Simulation summary

polar orthorhombic Hf₀.₇₅Zr₀.₂₅O₂ (space group 29) with a cation-site Ti fraction of 3.12%, zero stress, one Hf₂₃Zr₈TiO₆₄ SQS supercell, coherent switching path through the t-phase by r2SCAN (remark: not checked against measurements) => switching barrier 63.4 meV per formula unit, energy of the reversed state relative to the start, with the dopants left in place -0.8 meV per formula unit, spontaneous polarization (half the charge switched along c) 51.6 μC/cm²
cubic ruthenium monosilicide [Pm3̄m], vacancy-mediated migration of Li, Ru-site species + V_Ru pair, chemical-potential range cut off by elemental precipitation or spontaneous vacancies, stability against other compounds not imposed by PBEsol on r2SCAN geometries (remark: the same calculation in r2SCAN missed its lab check; an upper bound; sensitive to the numerical settings; diffusion in real samples may be far faster) => activation energy of diffusion with equilibrium vacancies (Ru-rich) 5.24 eV, activation energy of diffusion with equilibrium vacancies (Si-rich) 4.32 eV
interstitial O in amorphous In-Ga-O with an In/Ga atomic ratio of 3/1, site-averaged by HSE06 (relaxed in HSE06) + transition-state theory with r2SCAN prefactors (remark: a learned potential made the glass; not checked against measurements; it may sooner change its charge at most sites; a lower hop is often missed) => log10 of the lowest-barrier hop's rate per second (charge 0, the O-O bond passes to another pair of O, at 100 °C) -6.0, log10 of the lowest-barrier hop's rate per second (charge 0, the O-O bond passes to another pair of O, at 250 °C) -0.4, log10 of the lowest-barrier hop's rate per second (charge 0, the O-O bond passes to another pair of O, at 400 °C) 2.6
luzonite Ga₃AlAs₄ [P4̄3m], interstitial Ta, ordered alloy by DD-RSH-CAM (remark: a lower state may be missing; spin-orbit coupling matters here, and is left out; less sure for a partly filled d or f shell; this method missed its lab check) => transition level above valence band (+2/+1) 0.95 eV, transition level below conduction band (+2/+1) 0.94 eV, transition level above valence band (+1/0) 1.33 eV, transition level below conduction band (+1/0) 0.56 eV, transition level above valence band (0/-1) 1.75 eV, transition level below conduction band (0/-1) 0.14 eV
amorphous In-Ga-Zn oxide (In:Ga:Zn = 1:2:1), Zn atom (bonded to 4 O; 3.82 Å from the defect) at an O vacancy holding one H (charge -1; as H on metal; the missing O was bonded to 2 In, 1 Ga and 1 Zn; nearest metals Zn at 1.9 Å, In at 2.3 Å, In at 2.3 Å, Ga at 2.5 Å and In at 3.4 Å) by r2SCAN (remark: not checked against measurements; a learned potential made the glass; it may ionize in a larger cell; metals trap two of the electrons, and in HSE06 such forms are almost never as stable as charge +1; without the cell's charged background, about 0.2 eV higher per unit of positive charge; with the core hole its sign may differ) => initial-state Zn 1s binding-energy shift (relative to its element's mean in the defect-free film) 0.36 eV, initial-state Zn 1s binding-energy shift (relative to the same atom without the defect) -0.07 eV
zinc-blende boron monophosphide [F4̄3m], interstitial K by HSE06 (remark: a lower state may be missing; a charge may not be stable; the carriers may be the host's own; a further charge may be stable; this method missed its lab check) => lowest stable charge 0.00 e
W(CO)₆ on alpha-cristobalite SiO₂(101) bearing 4.9 surface Si-CH₃ groups per nm², molecularly adsorbed at 0.61 per nm² by RPBE-D3//r2SCAN+rVV10 (remark: not checked against measurements) => adsorption energy (negative if bound) -0.42 eV
oxidation of SiH₃-H at the Si-H bond by aqueous H₂O₂ in the presence of HF, 3 extra explicit water molecules, etchant 1 M with components pre-complexed, non-lowest alternative, multi-step oxidation by ωB97M-V/SMD//B3LYP-D4 (remark: this method missed its lab check) => Gibbs energy barrier at 25 °C (largest rise from the reactants or any minimum reached first) 140.0 kJ/mol
three-reactant thermal ALD of molybdenum on the Mo(110) facet, with a MoCl₅ dose, then a NH₃ dose, then a H₂ dose, doses: 10 Pa for 2 s then 100 Pa for 10 s then 100 Pa for 10 s, with 5 s purges by a mean-field microkinetic model on rev-vdW-DF2 (worse than guessing on published processes) (remark: this model missed its lab check; no growth of Mo, with solid Mo2N favoured; that may be false, as this functional puts deposition too far uphill) => net Mo growth per cycle (400 °C) 0.063 atoms/nm²
magnesium monoxide, complex of a vacancy on the Mg sublattice and a N atom occupying an O lattice site, charge +1, spin 1, about Cs symmetry, nucleus: O with 1 N at 1.30 Å and 4 Mg at 2.16 to 2.45 Å, 1.3 Å from the atom with the most spin by PBEsol on HSE06 geometries => isotropic ¹⁷O hyperfine coupling a -5.38 MHz, axial ¹⁷O hyperfine coupling b (A∥ = a + 2b) 15.5 MHz, quadrupole coupling eQVzz/h of ¹⁷O -9.12 MHz, net spin on the atom (in its Voronoi cell) 0.362 electrons
SiH₂I₂ on a GaN(0001) slab with OH on three out of four top Ga atoms and H₂O on the others, coverage 0.95 per nm², reacted: split into SiOH3I (with OH from the surface, unbound) and I (on Ga), 1 I-Si bond opened by r2SCAN+rVV10 (remark: not checked against measurements; the slab has an unscreened polarization field; the surface is metastable, as it has a lower form; other products may be lower) => reactive adsorption energy from the gas (negative if exothermic) -1.72 eV
hafnium zirconate [Pc], Rh atom occupying a Hf lattice site, polar orthorhombic phase, Hf and Zr in alternate (001) planes, charge +1, spin 1, about C1 symmetry, nucleus: Zr with 7 O at 2.03 to 2.33 Å, 3.4 Å from the atom with the most spin by PBEsol on HSE06 geometries (remark: hardly checked against measurements for such a metal; the isotropic part is numerically unsure by about 3 MHz; the isotropic part lacks core polarization) => isotropic ⁹¹Zr hyperfine coupling a -6.87 MHz
amorphous indium gallium zinc oxide with an atomic ratio of In:Ga:Zn = 3:2:1, O atom (bonded to 1 In, 1 Ga and 1 Zn; 3.43 Å from the defect) at interstitial H (charge -1; as H on metal; nearest metals Ga at 1.5 Å, In at 2.3 Å, Ga at 3.4 Å, Ga at 3.7 Å and Zn at 3.8 Å) by r2SCAN (remark: not checked against measurements; a learned potential made the glass; usually not the lowest form at this charge; includes a lasting rearrangement of the glass; without the cell's charged background, about 0.2 eV higher per unit of positive charge; with the core hole its sign may differ) => initial-state O 1s binding-energy shift (relative to its element's mean in the defect-free film) -0.06 eV, initial-state O 1s binding-energy shift (relative to the same atom without the defect) 0.14 eV
monoclinic hafnium dioxide, complex of an Y atom occupying a Hf lattice site and a C atom occupying an O lattice site, charge state +2, 3-fold coordinated O site, C1 symmetry by r2SCAN => bond length C-O (the shortest at the defect) 1.372 Å, net spin moment 1 μB
wurtzite-structure ZnO with 25% of its cation sites occupied by Be, (0001) layer under equibiaxial strain of -2%, one Zn₃₆Be₁₂O₄₈ special quasi-random cell, domain-wall-free polarity inversion through the h-BN-like layered structure by r2SCAN (remark: not checked against measurements) => switching barrier 273.1 meV per formula unit, energy of the reversed state relative to the start, with the dopants left in place -2.4 meV per formula unit, spontaneous polarization (half the charge switched along c) 99.0 μC/cm²
Si(100)-(2×1), with one H on each dimer atom, N atom (bonded to 2 H, and to Si of the surface) of intact adsorbed NH2, coverage 0.85 per nm² by r2SCAN ΔSCF on r2SCAN+rVV10 geometries (remark: not checked against measurements; at best metastable, as a reacted form is lower; a bond of the surface opens) => core-level N 1s binding-energy shift (relative to N bonded to 3 H in gaseous NH3) -2.47 eV, initial-state part of the N 1s shift (relative to N bonded to 3 H in gaseous NH3) 0.63 eV, final-state (screening) part of the N 1s shift (relative to N bonded to 3 H in gaseous NH3) -3.10 eV
gallium monophosphide, Si atom occupying a P lattice site, charge 0, spin 1/2, about Cs symmetry, nucleus: Ga with 3 P at 2.34 to 2.36 Å and 1 Si at 2.45 Å, 2.45 Å from the atom with the most spin by DD-PBE0 on HSE06 geometries (remark: probably depends on the cell's size; sensitive to the k-mesh; the isotropic part lacks core polarization) => isotropic ⁶⁹Ga hyperfine coupling a 26.6 MHz, axial ⁶⁹Ga hyperfine coupling b (A∥ = a + 2b) 30.5 MHz
amorphous indium gallium zinc oxide with an atomic ratio of In:Ga:Zn = 2:1:2, O atom (of those within 4 Å) whose 1s level changes most at an O vacancy (charge 0) by LAK ΔSCF on r2SCAN geometries (remark: not checked against measurements; a learned potential made the glass; some sites may ionize in a larger cell; some sites include a lasting rearrangement of the glass) => core-level O 1s binding-energy shift (relative to its element's mean in the defect-free film, mean over 27 sites) -0.01 eV, core-level O 1s binding-energy shift (relative to its element's mean in the defect-free film, lowest of 27 sites) -0.52 eV, core-level O 1s binding-energy shift (relative to its element's mean in the defect-free film, highest of 27 sites) 0.48 eV, scatter (1σ) of the core-level O 1s binding-energy shift (over 27 sites) 0.26 eV, core-level O 1s binding-energy shift (relative to its element's mean in the defect-free film, mean over the 5 sites where it's bonded to 2 In, 1 Ga and 1 Zn) 0.05 eV
zinc-blende GaAs [F-43m], C on As's site next to a vacancy of Ga, net spin 1 μB at charge -1 and 2 μB at charge -2, in a metastable form at charge -1 by DD-r2SCAN (remark: may be a broken-symmetry spin state; the pair isn't bound at some charges; from an extrapolated curve; such values missed their lab check) => relaxation energy (charge -1, from the geometry of charge -2) 0.12 eV, Huang Rhys factor (charge -1, from the geometry of charge -2) 12
amorphous In-Ga mixed oxide with a molar In-to-Ga ratio of 1:2, In atom (bonded to 5 O; 3.90 Å from the defect) at an O vacancy (charge 0; the missing O was bonded to 3 Ga; nearest metals Ga at 1.5 Å, In at 2.2 Å, Ga at 2.8 Å, Ga at 2.9 Å and Ga at 3.4 Å) by LAK on r2SCAN geometries (remark: such values missed their lab check, which had only other elements; a learned potential made the glass) => quadrupole coupling C_Q of ¹¹⁵In 324 MHz
amorphous In-Ga-Zn oxide (In:Ga:Zn = 1:1:4), O atom (bonded to 1 In, 1 Ga and 2 Zn; 3.49 Å from the defect) at interstitial H (charge +1; as a hydroxyl; nearest metals Zn at 2.4 Å, Zn at 2.4 Å, Zn at 2.4 Å, Zn at 2.6 Å and In at 2.7 Å) by LAK on r2SCAN geometries (remark: such values missed their lab check; a learned potential made the glass; includes a lasting rearrangement of the glass) => quadrupole coupling C_Q of ¹⁷O 1.15 MHz
ZrCl₄ + CH₃CH(CH₃)OH → Zr(CH₃CH(CH₃)O)Cl₃ + HCl (protonolysis, gas phase) by CCSD(T)//ωB97X-D3(BJ) (remark: the same calculation in ωB97M-V missed its lab check on activation energies; its basis overbinds saddles with such heavy atoms, so the barrier is probably too low) => activation enthalpy at 298 K (from separated reactants, singlet path) -10.6 kJ/mol
bare m-ZrO₂(1̄11) surface, N atom (bonded to 3 Si, and to Zr of the surface) of intact adsorbed trisilylamine, adsorbed at an areal density of 0.75/nm² by HSE06 ΔSCF on r2SCAN+rVV10 geometries (remark: not checked against measurements; at best metastable, as a reacted form is lower) => core-level N 1s binding-energy shift (relative to N bonded to 3 Si in gaseous SiH3(NSi2H6)) -1.41 eV
SnCl₂(g) + HN(CH₃)₂(g) → Sn(N(CH₃)₂)Cl(g) + HCl(g) by ωB97M-V//ωB97X-D3(BJ) => reaction enthalpy at 298 K 72.6 kJ/mol, Gibbs energy of reaction at 100 °C and 1 bar 82.0 kJ/mol, Gibbs energy of reaction at 200 °C and 1 bar 84.4 kJ/mol, Gibbs energy of reaction at 300 °C and 1 bar 86.7 kJ/mol, Gibbs energy of reaction at 400 °C and 1 bar 88.8 kJ/mol